[r2SCAN+rVV10] MgZn3O4 [Pmn21]: net magnetic moment = 0.00 μB/atom
[r2SCAN+rVV10] NaMo3Se3 [#176]: net magnetic moment = 0.00 μB/atom
[r²SCAN] famatinite-type InGa3P4 [I-42m]: net magnetic moment = 0.00 μB/atom
[r²SCAN] CaMg8 [#139]: net magnetic moment = 0.00 μB/atom